{"compound": "cubic FePd7", "space_group": "#225", "system": "iron-site nickel, 1 of 4 replaced", "method": "HSE06 hybrid DFT", "density of electronic states g(E) within roughly 0.4 eV on either side of the Fermi level [states/eV per atom]": 0.578, "spin polarization P close to the Fermi level [%]": -71.08, "total magnetic moment per cell [Bohr magnetons]": 22.64, "largest atomic spin magnetic moment [Bohr magnetons]": 3.857}
{"compound": "tetragonal Fr4OCl2", "space_group": "#139", "system": "(100) facet, 5.8 Å slab", "method": "HSE06 hybrid DFT", "surface energy [J m⁻²]": 0.05}
{"compound": "In2S2Se", "system": "sheet", "method": "PBEsol+D3", "theoretical widest gap in the density of states around E_F [eV]": 0.654, "theoretical energy of the lowest unoccupied state relative to the highest occupied state [eV]": 0.654}
{"compound": "tetragonal BaMn2Ge2", "space_group": "#139", "system": "(101) facet, 3.8 Å slab", "method": "GGA-PBEsol", "magnetization M [μB/atom]": 1.25}
{"compound": "TaFeGe", "space_group": "P-62m", "method": "r2SCAN meta-GGA", "theoretical VBM–CBM gap [eV]": 0.00}
{"compound": "monoclinic Ca3Mg2Al", "space_group": "#10", "system": "neutral magnesium on the aluminum site, 48-atom host supercell", "method": "r²SCAN+D3(BJ)-ATM", "density of electronic states g(E) within roughly 0.4 eV on either side of the Fermi level [states/eV per atom]": 0.656}
{"compound": "monoclinic CaTiF5", "space_group": "#15", "method": "HISS", "remark": "doubtful", "theoretical widest gap in the density of states around E_F [eV]": 4.887}
{"compound": "cubic Ba2WInO6", "space_group": "#225", "system": "neutral interstitial tungsten, 30-atom host supercell, chemical potentials taken from the elemental phases", "method": "HSE06 hybrid DFT", "remark": "doubtful: it includes the strain energy of another functional's geometry", "defect formation enthalpy ΔH_f [eV]": 7.93}
{"compound": "orthorhombic Sc2CuS", "space_group": "#63", "system": "(001) facet, 11.2 Å slab", "method": "r2SCAN meta-GGA", "work function Φ [eV]": 3.25}
{"compound": "orthorhombic IrMoO5", "space_group": "#38", "system": "molybdenum-site niobium, 1 of 4 replaced", "method": "GGA-PBEsol", "remark": "doubtful: the average over energy may be far from the value at the Fermi level itself, and can even change the other way", "density of electronic states g(E) within roughly 0.4 eV on either side of the Fermi level [states/eV per atom]": 0.269}
{"compound": "triclinic CrVMoO7", "space_group": "#2", "system": "chromium-site manganese, 1 of 4 replaced", "method": "r2SCAN meta-GGA", "theoretical widest gap in the density of states around E_F [eV]": 0.875, "theoretical energy of the lowest unoccupied state relative to the highest occupied state [eV]": 0.875}
{"compound": "Ag4Hg2Ge2PS7", "space_group": "Cm", "system": "far pair", "method": "r2SCAN meta-GGA", "pair interaction energy E_int (negative values indicate attraction) [eV]": -0.021}
{"compound": "Mg3Y3Cu2Ga", "space_group": "P-62m", "method": "PET-OMat-S (machine-learned potential)", "Hill-averaged shear modulus G_H [GPa]": 21.03, "Young's modulus (Voigt–Reuss–Hill average) [GPa]": 56.21, "single-crystal elastic constant C11 [GPa]": 81.53, "single-crystal elastic constant C12 [GPa]": 36.43, "single-crystal elastic constant C13 [GPa]": 53.51, "single-crystal elastic constant C33 [GPa]": 66.24}
{"compound": "orthorhombic AuAg2", "space_group": "#71", "method": "r²SCAN+SOC", "density of electronic states g(E) within roughly 0.4 eV on either side of the Fermi level [states/eV per atom]": 0.266}
{"compound": "Pd8Ag", "system": "(100) film, parent-cubic {110} orientation, thickness of about 8 Å, with replacement of the outermost palladium by cobalt", "method": "r2SCAN meta-GGA", "work function Φ [eV]": 4.20}
{"compound": "monoclinic BaPtP2", "space_group": "#10", "method": "r2SCAN meta-GGA", "density of electronic states g(E) within roughly 0.4 eV on either side of the Fermi level [states/eV per atom]": 0.105}